Computed values

Task: estimate the r2SCAN result for a Ga atom (bonded to 5 O at 1.83 to 2.32 Å) in non-crystalline In-Ga oxide of metal composition In:Ga = 1:2 (quenched, defect-free, sample ID 6) (remark: such values missed their lab check; a learned potential made the glass).
Answer: nuclear quadrupole coupling constant C_Q of ⁷¹Ga 26.5 MHz and η (EFG) 0.54

Task: estimate the r2SCAN result for a Ga atom (bonded to 4 O; 3.07 Å from the defect) at an O vacancy with one H 2.2 Å away (charge -1; as H on metal; the missing O was bonded to 2 Ga and 1 Zn; the metals nearest to the vacant site are Ga at 1.4 Å, Ga at 1.6 Å, Zn at 2.4 Å, Ga at 2.7 Å and Zn at 3.1 Å) in non-crystalline Ga-Zn oxide of metal composition Ga:Zn = 5:1 (remark: such values missed their lab check; a learned potential made the glass; metals trap two of the electrons; the sign means little, as η is near 1).
Answer: nuclear quadrupole coupling constant C_Q of ⁷¹Ga -18.3 MHz and η (EFG) 0.90

Task: estimate the r2SCAN result for a Ga atom (bonded to 4 O at 1.80 to 1.91 Å) in a-In–Ga–Zn–O with cation ratio In:Ga:Zn = 1:4:1 (quenched, defect-free, sample ID 6) (remark: such values missed their lab check; a learned potential made the glass; the sign means little, as η is near 1).
Answer: nuclear quadrupole coupling constant C_Q of ⁷¹Ga 21.5 MHz and η (EFG) 0.98

Q: What does r2SCAN give for a Ga atom (bonded to 4 O; 3.70 Å from the defect) at interstitial H (charge -1; as H on metal; nearest metals Zn at 1.6 Å, Ga at 1.9 Å, Ga at 2.9 Å, Ga at 2.9 Å and Ga at 3.0 Å) in non-crystalline Ga-Zn oxide of metal composition Ga:Zn = 2:1 (remark: such values missed their lab check; a learned potential made the glass; usually not the lowest form at this charge)?
A: The nuclear quadrupole coupling constant C_Q of ⁷¹Ga is 13.9 MHz and the η (EFG) is 0.84.

Task: estimate the LAK on r²SCAN geometries result for a Ga atom (bonded to 4 O; to 5 O without the defect; 2.53 Å from the defect) at an O vacancy (charge +2; the missing O was bonded to 3 Ga; nearest metals Ga at 1.8 Å, Ga at 2.3 Å, Ga at 2.4 Å, Ga at 2.5 Å and In at 3.5 Å) in non-crystalline In-Ga oxide of metal composition In:Ga = 1:5 (remark: such values missed their lab check; a learned potential made the glass).
Answer: nuclear quadrupole coupling constant C_Q of ⁷¹Ga -15.2 MHz

Q: What does HSE06 on r²SCAN geometries give for a Ga atom (bonded to 5 O at 1.86 to 1.97 Å) in non-crystalline Ga2O3 (quenched, defect-free, sample ID 7) (remark: such values missed their lab check; a learned potential made the glass)?
A: The nuclear quadrupole coupling constant C_Q of ⁷¹Ga is 16.0 MHz.

Q: What does HSE06 on r²SCAN geometries give for a Ga atom (bonded to 4 O; to 5 O without the defect; 2.22 Å from the defect) at an O vacancy (charge 0; the missing O was bonded to 1 In and 2 Ga; nearest metals Ga at 1.4 Å, In at 1.9 Å, Ga at 2.2 Å, In at 3.6 Å and Ga at 3.7 Å) in non-crystalline In-Ga oxide of metal composition In:Ga = 1:1 (remark: such values missed their lab check; a learned potential made the glass)?
A: The nuclear quadrupole coupling constant C_Q of ⁷¹Ga is -10.4 MHz.

Q: What does HSE06 on r²SCAN geometries give for a Ga atom (bonded to 4 O at 1.81 to 1.87 Å) in amorphous Ga-Zn oxide (Ga:Zn = 1:1) (defect-free, quenched sample 7) (remark: such values missed their lab check; a learned potential made the glass)?
A: The nuclear quadrupole coupling constant C_Q of ⁷¹Ga is 17.4 MHz.

Q: What does r2SCAN give for a Ga atom (bonded to 5 O at 1.85 to 2.24 Å) in non-crystalline In-Ga oxide of metal composition In:Ga = 2:1 (quenched, defect-free, sample ID 5) (remark: such values missed their lab check; a learned potential made the glass)?
A: The nuclear quadrupole coupling constant C_Q of ⁷¹Ga is 16.8 MHz and the η (EFG) is 0.47.